{"compound": "Si₃C", "space_group": "P3m1, No. 156", "system": "at 3 GPa", "method": "r2SCAN meta-GGA", "cell volume per atom [Å³/atom]": 14}
{"compound": "YSI", "space_group": "Pmmn, No. 59", "method": "optB88-vdW", "lowest optical phonon frequency at Γ (imaginary shown as negative) [1/cm]": 40.21}